[r2SCAN+rVV10] aniline adsorbed on fluorinated wurtzite ZnO(0001), with 5.6 bridging F per nm², undissociated, 0.92 molecules/nm² (remark: the slab has an unscreened polarization field; a bond of the surface opens): minimum C-Zn distance between adsorbate C and surface Zn = 2.38 angstrom, minimum N-Zn distance between adsorbate N and surface Zn = 2.14 angstrom, d_min(H···F) for N-H···F hydrogen bonds donated by the adsorbate = 1.65 angstrom, largest change in nitrogen-hydrogen bond length on adsorption = 0.034 angstrom, largest C-C bond length change, adsorbed minus free molecule = 0.016 angstrom, largest change in carbon-nitrogen bond length on adsorption = 0.011 angstrom